Simulation summary

orthorhombic tungsten gallium silicide (W6GaSi) (Pmma), (001) facet by r2SCAN (remark: on (001), O next to Si, H to Ga) => r2SCAN activation energy for H2O dissociation from the gas phase 0.06 eV, energy barrier for H2O dissociation from the molecularly adsorbed state (r²SCAN) 0.44 eV, DFT-r2SCAN transition-state energy for bond cleavage in H2O 0.06 eV, H2O dissociated-state energy with the fragments next to each other (r2SCAN meta-GGA) -1.67 eV
Hf3Au2N2 (R-3m), (0001) surface by r2SCAN (remark: on (0001), next to Au) => r2SCAN activation energy for H2O dissociation from the gas phase 1.23 eV, energy barrier for H2O dissociation from the molecularly adsorbed state (r²SCAN) 1.53 eV, DFT-r2SCAN transition-state energy for bond cleavage in H2O 1.23 eV, H2O dissociated-state energy with the fragments next to each other (r2SCAN meta-GGA) 0.62 eV
tetragonal Pt8Al intermetallic (I4/mmm), (301) facet by r2SCAN (remark: on (301), with the saddle 0.32 eV below the gas) => r2SCAN activation energy for H2O dissociation from the gas phase 0.00 eV
orthorhombic Mo3OsPt2 intermetallic (Pmma), (001) facet by r2SCAN (remark: on (001), O next to Mo, H to Pt) => r2SCAN activation energy for H2O dissociation from the gas phase 0.05 eV, energy barrier for H2O dissociation from the molecularly adsorbed state (r²SCAN) 0.64 eV, DFT-r2SCAN transition-state energy for bond cleavage in H2O 0.05 eV
V3Ru2Au2 (I4/mmm), (001) surface by r2SCAN (remark: on (001), next to Au) => r2SCAN activation energy for H2O dissociation from the gas phase 1.35 eV, energy barrier for H2O dissociation from the molecularly adsorbed state (r²SCAN) 1.58 eV, DFT-r2SCAN transition-state energy for bond cleavage in H2O 1.35 eV, H2O dissociated-state energy with the fragments next to each other (r2SCAN meta-GGA) 0.89 eV
trigonal Co2Ga3 intermetallic (P-3m1), (01-11) facet by r2SCAN (remark: on (01−11), O next to Ga, H to Co) => r2SCAN activation energy for H2O dissociation from the gas phase 0.31 eV, energy barrier for H2O dissociation from the molecularly adsorbed state (r²SCAN) 0.71 eV, DFT-r2SCAN transition-state energy for bond cleavage in H2O 0.31 eV
rhombohedral hafnium indium nitride (Hf3In2N2) (R-3m), (0001) facet by r2SCAN (remark: on (0001), next to In) => r2SCAN activation energy for H2O dissociation from the gas phase 0.80 eV, energy barrier for H2O dissociation from the molecularly adsorbed state (r²SCAN) 1.07 eV, DFT-r2SCAN transition-state energy for bond cleavage in H2O 0.8 eV, H2O dissociated-state energy with the fragments next to each other (r2SCAN meta-GGA) 0.02 eV
tetragonal Sc2Rh3Cd2 intermetallic (I4/mmm), (001) facet by r2SCAN (remark: on (001), O next to Cd, H to Rh) => r2SCAN activation energy for H2O dissociation from the gas phase 0.79 eV, energy barrier for H2O dissociation from the molecularly adsorbed state (r²SCAN) 1.04 eV, DFT-r2SCAN transition-state energy for bond cleavage in H2O 0.79 eV, H2O dissociated-state energy with the fragments next to each other (r2SCAN meta-GGA) 0.06 eV